Computed values

TiVO4 (space group I-4m2), -2% biaxial strain in the (110) plane | DFT (PBEsol) | perpendicular strain ε⊥ along the (110) normal: 2.069 %
Nb6WC2N5 (space group P3m1), +1% biaxial strain in the (0001) plane | PW91 | calculated band gap: 0.00 eV